Simulation summary

When AlSb (F-43m) with Sn on 3.12% of the Al sites (5.4×10²⁰ cm⁻³) (periodic array of neutral dopants, at the undoped r2SCAN+rVV10 lattice, no spin-orbit coupling) is calculated with HSE06 on r²SCAN geometries (remark: not checked against measurements), the calculated VBM-referenced mean energy of the in-gap impurity band (IB) for majority spin is 1.45 eV, the calculated lower edge of the majority-spin in-gap impurity band relative to the VBM is 1.08 eV, the calculated energy above E_v of the top of the majority-spin impurity band in the band gap is 1.52 eV, the occupied fraction of the impurity-derived majority-spin gap states is 100 %, the projection of the spin-up (majority) in-gap impurity band onto the Sn atom is 22 % and the weight of the majority-spin in-gap impurity band on the neighbors of Sn is 47 %. We ran LAK on r²SCAN geometries on AlN (P63mc) with Si on 1.39% of the Al sites (6.7×10²⁰ cm⁻³) (periodic array of neutral dopants, at the undoped r2SCAN lattice, site symmetry m, no spin-orbit coupling) (remark: not checked against measurements; another form is close in energy, and other methods may prefer it) and found that its calculated VBM-referenced mean energy of the in-gap impurity band (IB) for majority spin is 4.25 eV, its calculated lower edge of the majority-spin in-gap impurity band relative to the VBM is 4.17 eV, its calculated energy above E_v of the top of the majority-spin impurity band in the band gap is 4.28 eV, its occupied fraction of the impurity-derived majority-spin gap states is 100 %, its projection of the spin-up (majority) in-gap impurity band onto the Si atom is 19 % and its weight of the majority-spin in-gap impurity band on the neighbors of Si is 31 %.